Calculated properties

ordered CuSiAs1.5P0.5 (#5)
functional: r²SCAN, from the Fermi surface
average plasma frequency ω_p: 3.62 eV

AuHg3 (Pm-3m)
functional: r²SCAN, from the Fermi surface
average plasma frequency ω_p: 7.89 eV

BaNb3O6 (P6322)
functional: r²SCAN, from the Fermi surface
average plasma frequency ω_p: 1.99 eV

Cu5Te4 (#25)
functional: r²SCAN, from the Fermi surface
average plasma frequency ω_p: 3.99 eV